{"compound": "Al2Ge2O7", "space_group": "C2/c", "system": "C_i", "method": "the study of a defect (r2SCAN, against HSE06's band edges)", "defect's formation energy in mid-gap, under the growth that favours it [eV]": 3.63, "interstitial's formation energy in mid-gap, from its element [eV]": 3.63}
{"compound": "Zr4Rh2N(1 1 1) surface", "space_group": "Fd-3m", "method": "r²SCAN", "adsorption energy of whole H2O in r2SCAN [eV]": -0.96}
{"compound": "ZrV3O9", "space_group": "Cc", "method": "r2SCAN+U", "shear modulus [GPa]": 24, "Young's modulus [GPa]": 59}
{"compound": "calcite-type TiBO3", "space_group": "R-3c", "system": "neutral V_O, O-rich chemical potentials", "method": "r²SCAN", "formation energy [eV]": 6.66}
{"compound": "K(HF)(H2PO4)", "space_group": "P21/c", "system": "(010) surface", "method": "r²SCAN", "ionization energy [eV]": 7.80}
{"compound": "HfZr3N4", "space_group": "P-3m1", "system": "(01-11) surface", "method": "r²SCAN", "surface energy [J/m2]": 2.22}
{"compound": "Sc4Co3Ru", "space_group": "Im-3m", "method": "r²SCAN", "density [g/cm³]": 6.07, "energy above competing phases [meV/atom]": 23, "cohesive energy [eV/atom]": 4.91, "states at Fermi level [per eV per atom]": 0.37}
{"compound": "BaThPd2P2", "space_group": "P63/mmc", "system": "(0001) surface", "method": "r²SCAN", "adsorption energy of whole H2S in r2SCAN [eV]": -0.74}